{"formula": "HfSe2Te6TiV2", "sg": "P1", "case": "on the lattice of HfTiZr2Se2Te6", "xc": "HISS", "theoretical band gap [eV]": 0.00}
{"formula": "MgMnO8W2", "sg": "P2", "case": "spins up-up-down", "xc": "HSE06", "theoretical band gap [eV]": 2.74}
{"formula": "AgAuSn4", "sg": "Imma", "xc": "LDA", "theoretical band gap [eV]": 0.00}
{"formula": "HKP", "sg": "P1", "case": "-1.5% uniaxial strain along [100]", "xc": "GW (G0W0@r²SCAN)", "theoretical band gap [eV]": 3.60}
{"formula": "BIr6Y2", "sg": "Fm-3m", "case": "+1% biaxial strain in the (001) plane", "xc": "HSE06", "theoretical band gap [eV]": 0.00}
{"formula": "Ti4O5", "sg": "I4/m", "case": "+1% uniaxial strain along [001]", "xc": "GFN1-xTB (tight binding)", "theoretical band gap [eV]": 0.00}
{"formula": "VSnIrS6", "sg": "Cm", "xc": "N12-SX", "theoretical band gap [eV]": 0.94}
{"formula": "PtS8TiZr2", "sg": "P2/m", "case": "+3.6% uniaxial strain along [010], other dimensions held", "xc": "r²SCANh", "theoretical band gap [eV]": 1.11}
{"formula": "Hf5Mo2", "sg": "I4/mmm", "xc": "PBEsol", "theoretical band gap [eV]": 0.00}
{"formula": "LuNOV", "sg": "P4/mmm", "case": "+4.5% biaxial strain in the (001) plane, other dimensions held", "xc": "PBEsol", "remark": "doubtful: the gap is so narrow that the bands may be crossed or inverted", "theoretical band gap [eV]": 0.11}
{"formula": "Cr2ZnC", "sg": "R-3m", "xc": "vdW-DF", "theoretical band gap [eV]": 0.00}
{"formula": "FePtRuV", "sg": "Pmmm", "xc": "PBEsol", "remark": "doubtful", "theoretical band gap [eV]": 0.00}